- GeCl2·2H2O [P21/c]: r²SCAN+rVV10 energy above the convex hull 0.0 meV atom⁻¹, energy of cohesion 3.47 eV per atom, mass per unit volume 2.40 g/cm³
- rubidium lithium silver fluoride Rb4LiAg3F12 [Im-3m, no. 229]: r2SCAN net spin moment 0.00 μ_B/atom
- Tl2AmP4O12 [I-4, no. 82]: r²SCAN shifted to the HSE06 gap calculated absorption onset relative to the band gap 0.11 eV, direct absorption onset at α = 10 μm⁻¹ 6.35 eV, absorption coefficient at 589 nm from direct transitions 1.5 per μm, theoretical maximum power conversion efficiency of a 0.5 μm thick solar cell from direct absorption 28.7 %
- LaRuGa intermetallic [P4/nmm, no. 129]: r2SCAN 5d-projected electron count per La site in the occupied bands 2.0, centroid of the occupied La 5d PDOS (E_F = 0) -2.29 eV, 4f-projected electron count per La site in the occupied bands 0.2, centroid of the occupied La 4f PDOS (E_F = 0) -1.65 eV, 4d-projected electron count per Ru site in the occupied bands 7.4, centroid of the occupied Ru 4d PDOS (E_F = 0) -2.13 eV
- Ca3LaMg8 [R3m]: r2SCAN ρλ figure of merit along the worst transport axis 24.3 ×10⁻¹⁶ Ω m²
- cesium rubidium zinc phosphide Cs2Rb2ZnP2 [R-3m, no. 166]: r²SCAN+rVV10 5p-projected electron count per Cs site in the occupied bands 6.0, centre of gravity of the occupied Cs 5p states with respect to the top of the valence band -9.42 eV, 4p-projected electron count per Rb site in the occupied bands 6.0, centre of gravity of the occupied Rb 4p states with respect to the top of the valence band -12.09 eV, 3d-projected electron count per Zn site in the occupied bands 9.9, centre of gravity of the occupied Zn 3d states with respect to the top of the valence band -6.71 eV
- Y2CoNi2 intermetallic [Immm, no. 71]: r2SCAN V_zz at the Ni nucleus -3.03 ×10²¹ V/m², (V_xx − V_yy)/V_zz at the Ni site 0.69, Ni quadrupolar coupling magnitude 11.9 MHz, highest Ni NQR frequency 6.38 MHz
- KH2PO3S [Cm, no. 8]: r2SCAN single-crystal elastic constant C46 -1.8 GPa